First-principles data

F diffusion along the coincidence interface of Rh(111) with bcc Ta(110), coincidence lattice with 6:5 surface cells, θ = 19.5°, ε(Ta) = -0.4%, -2.4% by DFT (r2SCAN) (remark: this method missed its lab check; an idealized interface; metastable, as the host can rebuild around the defect) => E(F_Rh + V_Rh pair) − E(most stable F state there) 0.58 eV